YFe2B2 [I4/mmm]; r2SCAN (remark: the magnetic order is undecided); largest site-resolved magnetic moment 1.71 μB; volume magnetization μ0M 0.58 T; absolute DOS spin polarization at EF 3 %; E(lowest non-FM order) − E(FM) 1 meV per magnetic atom
Fe4Pt4Ge [I4/mmm]; r2SCAN; largest site-resolved magnetic moment 3.11 μB; volume magnetization μ0M 1.20 T; absolute DOS spin polarization at EF 45 %; E(lowest non-FM order) − E(FM) 21.1 meV per magnetic atom
KMnS2 [C2/c]; r2SCAN; largest site-resolved magnetic moment 3.31 μB; volume magnetization μ0M 0.00 T; E(lowest non-FM order) − E(FM) -177 meV per magnetic atom
GdTa7O19 [P-6c2]; r2SCAN (remark: the magnetic order is undecided); largest site-resolved magnetic moment 6.90 μB; volume magnetization μ0M 0.24 T; E(lowest non-FM order) − E(FM) 0.0 meV per magnetic atom
RhAuZn [P4/nmm]; r2SCAN (remark: the magnetic order is undecided); largest site-resolved magnetic moment 0.59 μB; volume magnetization μ0M 0.14 T; absolute DOS spin polarization at EF 6 %; E(lowest non-FM order) − E(FM) 0.0 meV per magnetic atom
RbRu2O6 [Fd-3m]; r2SCAN; largest site-resolved magnetic moment 1.04 μB; volume magnetization μ0M 0.00 T; absolute DOS spin polarization at EF 0.00 %; E(lowest non-FM order) − E(FM) -52 meV per magnetic atom
V3O7 [C2]; r2SCAN (remark: the magnetic order is undecided); largest site-resolved magnetic moment 0.44 μB; volume magnetization μ0M 0.11 T; absolute DOS spin polarization at EF 100 %; E(lowest non-FM order) − E(FM) 3 meV per magnetic atom
Cs2InCr2HfSe8 [C2/m]; r2SCAN; largest site-resolved magnetic moment 2.91 μB; volume magnetization μ0M 0.00 T; absolute DOS spin polarization at EF 0.00 %; E(lowest non-FM order) − E(FM) -5 meV per magnetic atom
rhabdophane-type CePO4; r2SCAN+U (remark: the magnetic order is undecided); largest site-resolved magnetic moment 0.96 μB; volume magnetization μ0M 0.04 T; E(lowest non-FM order) − E(FM) 0.0 meV per magnetic atom
Ag3ZrO4 [C2/m]; r2SCAN; largest site-resolved magnetic moment 0.41 μB; volume magnetization μ0M 0.00 T; E(lowest non-FM order) − E(FM) -16 meV per magnetic atom
Mn3Fe3OsN7 [R3]; r2SCAN (remark: the magnetic order is undecided); largest site-resolved magnetic moment 3.10 μB; volume magnetization μ0M 0.09 T; absolute DOS spin polarization at EF 5 %
Na3Ni2O6 [C2/m]; r2SCAN (remark: the magnetic order is undecided); largest site-resolved magnetic moment 0.13 μB; volume magnetization μ0M 0.10 T; absolute DOS spin polarization at EF 100 %
Tl4Ca8FeTiTa10O39 [P1]; r2SCAN (remark: the magnetic order is undecided); largest site-resolved magnetic moment 2.93 μB; volume magnetization μ0M 0.05 T; E(lowest non-FM order) − E(FM) 0.0 meV per magnetic atom
CaY5Al3 [Pnma]; r2SCAN (remark: the magnetic order is undecided); largest site-resolved magnetic moment 0.21 μB; volume magnetization μ0M 0.00 T; absolute DOS spin polarization at EF 0.00 %; E(lowest non-FM order) − E(FM) -3 meV per magnetic atom
FeAsO3 [Pnma]; r2SCAN+U; largest site-resolved magnetic moment 3.97 μB; volume magnetization μ0M 0.00 T; E(lowest non-FM order) − E(FM) -106 meV per magnetic atom
FeGeO3 [C2/m]; r2SCAN (remark: the magnetic order is undecided); largest site-resolved magnetic moment 3.45 μB; volume magnetization μ0M 0.83 T
RbV4O10 [P-1]; PBE0 (remark: the magnetic order is undecided); largest site-resolved magnetic moment 0.65 μB; volume magnetization μ0M 0.00 T; E(lowest non-FM order) − E(FM) 0.0 meV per magnetic atom
CaFe2(PO4)2(OH) [Pbam]; r2SCAN+U; largest site-resolved magnetic moment 3.99 μB; volume magnetization μ0M 0.00 T; E(lowest non-FM order) − E(FM) -36 meV per magnetic atom
K3Mn2Si2O8 [P-4]; r2SCAN+U; largest site-resolved magnetic moment 4.03 μB; volume magnetization μ0M 0.00 T; E(lowest non-FM order) − E(FM) -3 meV per magnetic atom
Sc4Ta2C5 [C2/m]; r2SCAN (remark: the magnetic order is undecided); largest site-resolved magnetic moment 0.03 μB; volume magnetization μ0M 0.06 T; absolute DOS spin polarization at EF 42 %
LiCa3Cu12O16 [Fm-3]; HSE06 (remark: the magnetic order is undecided); largest site-resolved magnetic moment 0.67 μB; volume magnetization μ0M 0.10 T
Cu(BF4)F2 [P21/c]; r2SCAN+rVV10; largest site-resolved magnetic moment 1.15 μB; volume magnetization μ0M 0.00 T; E(lowest non-FM order) − E(FM) -91 meV per magnetic atom
Sr4Pb4FeGa3V4O24 [P-43m]; HSE06; largest site-resolved magnetic moment 4.00 μB; volume magnetization μ0M 0.00 T
FeCo3B4 [Pm]; r2SCAN (remark: the magnetic order is undecided); largest site-resolved magnetic moment 1.68 μB; volume magnetization μ0M 0.20 T; absolute DOS spin polarization at EF 52 %; E(lowest non-FM order) − E(FM) 0.0 meV per magnetic atom
Ba3AlO [Imma]; SCAN (remark: the magnetic order is undecided); largest site-resolved magnetic moment 0.09 μB; volume magnetization μ0M 0.00 T; absolute DOS spin polarization at EF 0.00 %; E(lowest non-FM order) − E(FM) -3 meV per magnetic atom
Ni13Pd4PtIn6N4 [Pmm2]; r2SCAN (remark: the magnetic order is undecided); largest site-resolved magnetic moment 0.74 μB; volume magnetization μ0M 0.03 T; absolute DOS spin polarization at EF 7 %; E(lowest non-FM order) − E(FM) 0.0 meV per magnetic atom
CrTiN2 [R-3m]; r2SCAN; largest site-resolved magnetic moment 2.23 μB; volume magnetization μ0M 0.65 T; absolute DOS spin polarization at EF 81 %; E(lowest non-FM order) − E(FM) 132 meV per magnetic atom
Mn4Pd2Ge3 [Amm2]; r2SCAN; largest site-resolved magnetic moment 3.99 μB; volume magnetization μ0M 0.70 T; absolute DOS spin polarization at EF 4 %; E(lowest non-FM order) − E(FM) -4.2 meV per magnetic atom
Sc17RuTaMo2O36 [P1]; r2SCAN (remark: the magnetic order is undecided); largest site-resolved magnetic moment 2.12 μB; volume magnetization μ0M 0.07 T; E(lowest non-FM order) − E(FM) 0.0 meV per magnetic atom
AgSO4 [P21/m]; r2SCAN; largest site-resolved magnetic moment 0.41 μB; volume magnetization μ0M 0.00 T; E(lowest non-FM order) − E(FM) -57 meV per magnetic atom
Ba3ZnOs2O9 [P-3m1]; r2SCAN; largest site-resolved magnetic moment 1.15 μB; volume magnetization μ0M 0.00 T; E(lowest non-FM order) − E(FM) -259 meV per magnetic atom
VSeS [R3m]; r2SCAN (remark: the magnetic order is undecided); largest site-resolved magnetic moment 1.25 μB; volume magnetization μ0M 0.22 T; absolute DOS spin polarization at EF 46 %; E(lowest non-FM order) − E(FM) 3 meV per magnetic atom